rhodium aluminide (RhAl) (Pm-3m), free-standing 1.33 nm diameter [111] nanowire, 54 atoms per repeat, as Al27Rh27 by RPBE on rescaled r2SCAN geometries (remark: not checked against measurements) => per-atom excess energy E$_{exc}$ vs. bulk (0 K) 0.481 eV per atom, (E − E$_{bulk}$)/A at 0 K (A the nominal surface area) 1.88 J/m^2
cobalt disilicide (CoSi$_{2}$) (Fm-3m), free-standing 1.63 nm diameter [110] nanowire, 63 atoms per repeat, as Co21Si42 by RPBE on rescaled r2SCAN geometries (remark: not checked against measurements) => per-atom excess energy E$_{exc}$ vs. bulk (0 K) 0.311 eV per atom, (E − E$_{bulk}$)/A at 0 K (A the nominal surface area) 1.58 J/m^2
gold (Au) (Fm-3m), free-standing 1.52 nm diameter [110] nanowire, 30 atoms per repeat by r2SCAN (remark: not checked against measurements) => per-atom excess energy E$_{exc}$ vs. bulk (0 K) 0.291 eV per atom, (E − E$_{bulk}$)/A at 0 K (A the nominal surface area) 1.01 J/m^2
ruthenium aluminide (RuAl) (Pm-3m), free-standing 1.47 nm diameter [100] nanowire, 38 atoms per repeat, as Al19Ru19 by r2SCAN (remark: not checked against measurements; magnetic here, unlike the bulk, perhaps spuriously) => per-atom excess energy E$_{exc}$ vs. bulk (0 K) 0.601 eV per atom, (E − E$_{bulk}$)/A at 0 K (A the nominal surface area) 2.66 J/m^2
scandium trialuminide (Al$_{3}$Sc) (Pm-3m), free-standing 1.3 nm thick (110) film, 9 atomic layers, both faces Al-terminated by r2SCAN (remark: not checked against measurements) => E − E$_{bulk}$ per atom (0 K, μ of excess atoms set to that of metallic Al) 0.221 eV per atom, excess energy per unit nominal surface area at 0 K with metallic aluminum as the reference for surplus atoms 1.35 J/m^2
TiSi2 (Fddd), free-standing 0.5 nm thick (111) film, with a the shortest axis and c the longest, 8 atomic layers, both faces Si-terminated and cut 0.28 Å above the next Si layer by r2SCAN (remark: not checked against measurements; partly reconstructed from the ideal cut) => excess energy with respect to bulk at 0 K with diamond-cubic silicon as the reference for surplus atoms 0.622 eV per atom, surface energy per nominal area at 0 K (excess atoms referenced to diamond-cubic Si) 1.77 J/m^2
titanium aluminide (TiAl) (P4/mmm), free-standing 1.02 nm thick (001) film, indices of the four-atom cell, 5 atomic layers, both faces Al-terminated by RPBE on rescaled r2SCAN geometries (remark: not checked against measurements) => E − E$_{bulk}$ per atom (0 K, μ of excess atoms set to that of metallic Al) 0.237 eV per atom, excess energy per unit nominal surface area at 0 K with metallic aluminum as the reference for surplus atoms 1.17 J/m^2
ZrN (Fm-3m), free-standing 0.44 nm diameter [111] nanowire, 10 atoms per repeat, as Zr5N5 by r2SCAN (remark: not checked against measurements; magnetic here, unlike the bulk, perhaps spuriously) => per-atom excess energy E$_{exc}$ vs. bulk (0 K) 1.889 eV per atom, (E − E$_{bulk}$)/A at 0 K (A the nominal surface area) 2.76 J/m^2